Calculated properties

We ran PBE on monoclinic Pb₃C₂Ge (P2₁) and found that its mean first-shell distance ⟨R⟩ for the Pb site is 2.361 Å.